Formula; Symmetry; Theory; Remark; Highest optical phonon frequency at Γ [cm^-1]
Cd₃O₂Cl₂; P2₁/c; DFT (r2SCAN); without LO-TO splitting; 508